{"compound": "tetragonal In", "space_group": "I4/mmm, tetragonal", "system": "(100) facet, 3.8 Å thick", "method": "PET-OMat-S (machine-learned potential)", "remark": "doubtful", "surface energy [J/m^2]": 0.49, "measured": "In (I4/mmm): mean surface energy 0.674 J/m² (high temperature, near melting point)"}
{"compound": "spinel CdGa2O4", "space_group": "Fd-3m", "system": "neutral Ga vacancy, 28-atom cell, from the pure elements", "method": "MACE-MPA-0 (machine-learned potential)", "formation energy E_f [eV]": 8.72}
{"compound": "Ti2SnSiO8", "space_group": "I-4m2", "method": "DFT-PBEsol", "computed bandgap [eV]": 2.34}
{"compound": "monoclinic Ru2PtNi", "space_group": "C2/m, monoclinic", "system": "(010) facet, 6.7 Å thick", "method": "SevenNet-l3i5 (machine-learned potential)", "surface energy [J/m^2]": 2.10}
{"compound": "orthorhombic Zr4Sc2GaTe2", "space_group": "Amm2, orthorhombic", "method": "DFT-r2SCAN", "average nearest-neighbor distance around Zr (CN = 11) [Å]": 3.171}
{"compound": "tetragonal CoNi2S4", "space_group": "I41/amd, tetragonal", "system": "neutral antisite Ni on the Co sublattice (Ni_Co), simulation box of 28 atoms", "method": "DFT-PBE", "mean radial displacement of the defect's first coordination shell (positive outward) [Å]": 0.047, "maximum host-atom displacement [Å]": 0.048}
{"compound": "1T-VTe2", "space_group": "P-3m1, trigonal", "method": "DFT-HSE06", "magnetic moment per atom [μB/atom]": 0.52}
{"compound": "rhombohedral InGaPAs", "space_group": "R3m, rhombohedral", "system": "S substituting for P (S_P), 1-in-7 replacement", "method": "DFT-PBE", "length of lattice vector a [Å]": 4.155, "lattice parameter c [Å]": 20.39, "mean distance between the dopant and its 4 nearest neighbours [Å]": 2.606, "relative change in mean atomic volume [%]": 1.247}